Formula  System  Method  Remark  C_Q(¹⁷O) [MHz]
amorphous indium gallium zinc oxide with an atomic ratio of In:Ga:Zn = 1:3:2  O atom (bonded to 2 Ga and 1 Zn at 1.84 to 2.01 Å), defect-free, quenched sample 1  LAK on r2SCAN geometries  such values missed their lab check; a learned potential made the glass  5.79
amorphous InGaO_x (In/Ga = 1/2)  O atom (bonded to 2 In and 1 Ga; 3.68 Å from the defect) at an O vacancy (charge 0; the missing O was bonded to 1 In and 2 Ga; nearest metals Ga at 1.4 Å, Ga at 2.0 Å, In at 2.1 Å, Ga at 3.4 Å and Ga at 3.4 Å)  HSE06 on r2SCAN geometries  such values missed their lab check; a learned potential made the glass  6.64